Relaxed structures from a DFT study of these cases:
- Hf(NO3)4 adsorbed on a full inhibitor layer of acetylacetone (enol) (bound by Hacac + OH* → C5H7O2* + H2O; 3.3 per nm²) on amorphous HfO2 with 6.7 OH per nm²
- the reaction [C5H7O2]* + Hf(NO3)4 → NO3* + [C5H7O2]Hf(NO3)3* at a full inhibitor layer of acetylacetone (enol) (bound by Hacac + OH* → C5H7O2* + H2O; 3.3 per nm²) on amorphous HfO2 with 6.7 OH per nm²
- the reaction O-H* + Hf(NO3)4 → O-Hf(NO3)3* + HNO3 at a full inhibitor layer of acetylacetone (enol) (bound by Hacac + OH* → C5H7O2* + H2O; 3.3 per nm²) on amorphous HfO2 with 6.7 OH per nm²
- Hf(NO3)4 adsorbed on a full inhibitor layer of acetylacetone (enol) (bound by Hacac + OH* → C5H7O2* + H2O; 3.3 per nm²), less one molecule per cell, on amorphous HfO2 with 6.7 OH per nm²
- the reaction O-H* + Hf(NO3)4 → O-Hf(NO3)3* + HNO3 at a full inhibitor layer of acetylacetone (enol) (bound by Hacac + OH* → C5H7O2* + H2O; 3.3 per nm²), less one molecule per cell, on amorphous HfO2 with 6.7 OH per nm²
- the reaction Hf(NO3)4 → Hf(NO3)3* + NO3* at a full inhibitor layer of acetylacetone (enol) (bound by Hacac + OH* → C5H7O2* + H2O; 3.3 per nm²), less one molecule per cell, on amorphous HfO2 with 6.7 OH per nm²
- the reaction [C5H7O2]* + Hf(NO3)4 → NO3* + [C5H7O2]Hf(NO3)3* at a full inhibitor layer of acetylacetone (enol) (bound by Hacac + OH* → C5H7O2* + H2O; 3.3 per nm²), less one molecule per cell, on amorphous HfO2 with 6.7 OH per nm²

They can include metastable forms and reference structures, such as a clean host or a free molecule. Learned potentials proposed many of the starting structures, and made any amorphous part.

A slab (C15H32Hf29N4O78), relaxed in r2SCAN+rVV10 with the first 49 atoms held:
158
Lattice="11.0452 0 0 -0.3012 10.8186 0 0 0 32.5" pbc="T T F"
H 3.936 6.808 6
O 4.147 7.473 6.655
H 0.503 1.544 7.021
H 2.618 3.776 7.005
O 1.034 0.885 7.479
O 1.971 3.436 7.627
H 6.892 8.544 7.691
O 1.544 9.102 7.869
O 9.528 8.735 8.066
Hf 3.057 7.979 8.209
H 4.377 10.627 8.22
O 2.018 6.307 8.3
O 4.565 9.685 8.312
O 6.901 8.257 8.61
Hf -0.088 9.996 8.559
O 10.165 4.413 8.75
Hf 2.333 1.742 8.914
O 4.261 1.958 8.916
Hf 1.026 4.792 8.981
H 6.879 6.044 8.958
O 9.872 0.572 9.287
O 6.962 5.309 9.578
O 7.571 2.533 9.751
Hf 8.725 8.243 9.782
O 1.72 0.124 9.932
Hf 5.617 9.168 10.042
O 1.548 3.061 10.13
Hf 8.717 4.309 10.109
O 3.958 7.954 10.117
Hf 5.618 2.347 10.356
O 9.403 6.454 10.389
O 10.53 9.066 10.431
O 5.564 0.263 10.567
Hf 8.797 1.012 10.78
O 7.66 9.826 10.836
O 0.983 5.385 10.872
O 5.046 4.194 10.951
O 6.887 7.56 10.973
O 9.74 2.813 11.216
Hf 6.206 5.764 11.69
O 1.466 8.172 11.661
Hf 0.733 10.249 11.7
Hf -0.152 6.857 11.828
Hf 0.517 3.438 11.92
O 7.726 4.499 11.956
O 4.279 2.079 12.061
O 6.846 1.814 12.203
Hf 3.387 7.977 12.179
O 5.192 9.052 12.168
O 10.025 0.176 12.21
O 1.036 1.51 12.353
O 4.194 6.148 12.368
O 10.27 5.05 12.601
O 2.818 10.204 12.619
Hf 5.155 0.309 12.695
Hf 4.022 3.958 12.791
O 9.393 8.127 12.793
Hf 7.359 8.694 12.765
O 2.037 4.145 13.143
O 6.777 6.853 13.433
Hf 7.445 3.156 13.579
O 6.684 10.437 13.573
O 5.779 4.3 13.657
O 0.459 9.912 13.704
O 0.406 6.871 13.897
Hf 10.782 1.072 13.956
O 8.843 1.743 14.159
O -0.051 3.152 14.181
O 3.026 8.105 14.262
O 3.748 2.782 14.514
Hf 10.251 5.143 14.587
O 4.447 0.176 14.673
Hf 10.14 8.599 14.722
Hf 2.24 10.142 14.739
O 8.259 4.74 14.825
O 7.885 8.664 14.922
O 1.558 1.205 15.068
O 6.528 1.809 15.138
Hf 1.869 3.362 15.058
Hf 7.923 0.232 15.226
O 3.193 5.278 15.301
Hf 7.475 6.634 15.339
H 4.905 6.856 15.267
O 9.608 10.513 15.296
H 5.644 4.173 15.421
Hf 1.869 6.871 15.392
O 9.544 6.834 15.566
O 0.772 5.023 15.836
O 0.957 8.678 15.82
Hf 4.695 1.806 15.966
O 5.471 6.597 16.013
O 5.452 3.865 16.337
O 3.328 0.166 16.879
O 8.754 1.659 16.91
O 3.008 3.113 16.881
H 6.511 9.413 16.957
Hf 4.075 5.156 17.107
O 6.954 10.259 17.122
O 2.929 6.984 17.21
H 7.604 3.941 17.265
O 10.831 1.962 17.438
O 7.652 6.451 17.417
N 9.802 1.324 17.517
H 0.548 10.296 17.496
H 2.57 2.871 17.711
H 3.121 7.657 17.875
C 2.749 0.244 18.044
O 5.183 1.821 18.052
O 9.772 0.253 18.224
C 8.112 4.254 18.171
C 8.312 5.724 18.216
H 9.063 3.739 18.289
H 1.578 9.154 18.31
C 1.273 10.202 18.301
O 2.766 4.696 18.745
O 5.245 5.574 18.843
O 6.171 8.447 18.837
O 8.961 8.544 18.809
H 7.476 3.97 19.016
C 3.195 1.073 19.067
C 4.429 1.741 19.075
C 9.237 6.23 19.144
Hf 7.738 10.148 19.126
H 0.803 10.459 19.245
O 4.053 8.746 19.299
N 5.196 9.147 19.265
C 9.571 7.55 19.367
O 5.529 10.312 19.647
H 9.764 5.49 19.732
O 7.709 1.264 19.821
H 0.597 7.46 19.842
H 2.638 1.046 19.993
H 0.591 4.754 20.048
C 2.695 5.035 19.977
O 9.602 2.34 20.132
H 5.604 3.16 20.141
C 5.008 5.796 20.08
C 4.898 2.359 20.346
C 10.719 7.831 20.296
H 6.904 6.706 20.433
N 8.472 2.125 20.522
H -0.216 8.89 20.497
C 1.457 4.603 20.692
C 3.735 5.666 20.651
H 5.43 1.608 20.932
H 4.061 2.724 20.94
H 1.51 3.524 20.873
O 9.204 10.426 20.891
C 6.177 6.092 20.958
O 7.46 9.205 21.12
H 6.668 5.144 21.21
H 10.587 7.288 21.235
O 7.935 2.647 21.479
H 1.324 5.108 21.646
H 3.616 5.888 21.702
N 8.534 9.671 21.672
H 5.88 6.573 21.888
O 8.859 9.401 22.79

A slab (C15H32Hf29N4O78), relaxed in r2SCAN+rVV10 with the first 49 atoms held:
158
Lattice="11.0452 0 0 -0.3012 10.8186 0 0 0 32.5" pbc="T T F"
H 3.936 6.808 6
O 4.147 7.473 6.655
H 0.503 1.544 7.021
H 2.618 3.776 7.005
O 1.034 0.885 7.479
O 1.971 3.436 7.627
H 6.892 8.544 7.691
O 1.544 9.102 7.869
O 9.528 8.735 8.066
Hf 3.057 7.979 8.209
H 4.377 10.627 8.22
O 2.018 6.307 8.3
O 4.565 9.685 8.312
O 6.901 8.257 8.61
Hf -0.088 9.996 8.559
O 10.165 4.413 8.75
Hf 2.333 1.742 8.914
O 4.261 1.958 8.916
Hf 1.026 4.792 8.981
H 6.879 6.044 8.958
O 9.872 0.572 9.287
O 6.962 5.309 9.578
O 7.571 2.533 9.751
Hf 8.725 8.243 9.782
O 1.72 0.124 9.932
Hf 5.617 9.168 10.042
O 1.548 3.061 10.13
Hf 8.717 4.309 10.109
O 3.958 7.954 10.117
Hf 5.618 2.347 10.356
O 9.403 6.454 10.389
O 10.53 9.066 10.431
O 5.564 0.263 10.567
Hf 8.797 1.012 10.78
O 7.66 9.826 10.836
O 0.983 5.385 10.872
O 5.046 4.194 10.951
O 6.887 7.56 10.973
O 9.74 2.813 11.216
Hf 6.206 5.764 11.69
O 1.466 8.172 11.661
Hf 0.733 10.249 11.7
Hf -0.152 6.857 11.828
Hf 0.517 3.438 11.92
O 7.726 4.499 11.956
O 4.279 2.079 12.061
O 6.846 1.814 12.203
Hf 3.387 7.977 12.179
O 5.192 9.052 12.168
O 9.999 0.183 12.247
O 1.033 1.498 12.344
O 4.184 6.134 12.386
O 10.264 5.057 12.562
O 2.801 10.187 12.612
Hf 5.182 0.309 12.661
Hf 7.369 8.67 12.745
Hf 4.032 3.922 12.829
O 9.401 8.116 12.758
O 2.071 4.156 13.266
O 6.794 6.855 13.482
O 6.699 10.455 13.474
Hf 7.452 3.198 13.578
O 5.767 4.292 13.621
O 0.453 9.901 13.704
O 0.381 6.902 13.892
Hf 10.784 1.087 13.977
O -0.035 3.183 14.084
O 8.873 1.781 14.229
O 3.023 8.047 14.253
Hf 10.218 5.17 14.543
O 4.446 0.201 14.603
Hf 10.124 8.617 14.695
Hf 2.246 10.172 14.694
O 3.707 2.794 14.837
O 8.259 4.775 14.773
O 7.934 8.741 14.814
O 1.583 1.16 15.048
Hf 7.93 0.162 15.11
O 6.601 1.897 15.053
Hf 1.781 3.358 15.203
H 4.902 6.949 15.245
Hf 7.497 6.681 15.436
Hf 1.842 6.878 15.411
O 9.629 10.528 15.357
O 9.533 6.867 15.604
O 0.688 5.111 15.818
O 3.057 5.127 15.814
O 0.942 8.659 15.848
Hf 4.919 1.692 15.976
O 5.456 6.653 15.987
O 10.94 2.618 16.54
O 5.384 3.818 16.6
H 6.339 3.974 16.703
O 6.35 10.692 16.654
O 3.454 0.156 16.882
H 6.325 9.777 16.967
O 3.075 7.296 17.069
O 7.442 5.356 17.208
O 7.573 8.006 17.25
Hf 4.278 5.445 17.27
H 3.376 8.156 17.368
N 0.546 2.442 17.596
O 1.776 2.856 17.555
H 1.284 9.38 17.745
O 5.367 1.714 18.09
C 2.994 10.596 18.103
H 1.288 0.138 18.442
C 7.973 5.411 18.373
C 8.181 7.842 18.353
H 0.523 7.595 18.481
H 9.564 9.436 18.512
C 1.658 10.094 18.482
O 0.077 1.92 18.583
H 4.66 3.107 18.616
H 8.78 3.46 18.574
O 4.091 3.888 18.796
C 8.422 6.596 18.944
H 7.92 9.883 18.9
C 5.361 0.774 18.972
O 2.421 5.579 18.986
O 4.993 6.572 18.999
C 8.659 9.093 19.028
C 4.029 10.671 19.048
H 7.105 3.607 19.072
C 8.075 4.111 19.103
H 7.406 0.929 19.445
H 0.065 6.254 19.477
C 2.133 6.753 19.515
C 0.703 7.134 19.46
H 1.637 9.711 19.496
H 8.873 6.559 19.925
C 4.509 7.295 19.917
C 6.459 0.828 19.978
H 3.907 10.13 19.974
H 8.407 4.23 20.132
C 3.119 7.525 20.088
H 8.891 8.95 20.083
O 2.489 1.807 20.152
H 0.419 7.845 20.234
H 6.197 8.537 20.247
O 0.502 3.888 20.331
Hf 2.734 3.945 20.306
H 6.345 1.719 20.597
H 6.176 10.772 20.625
H 2.816 8.337 20.734
C 5.487 7.952 20.834
O 4.653 3.056 21.263
N 0.37 4.737 21.294
H 6.059 7.167 21.335
N 2.205 1.578 21.396
O 4.09 5.097 21.55
H 5.006 8.576 21.585
N 4.999 4.184 21.73
O 1.484 5.235 21.683
O 2.016 0.474 21.816
O 10.355 5.037 21.758
O 2.158 2.638 22.101
O 6.041 4.411 22.266
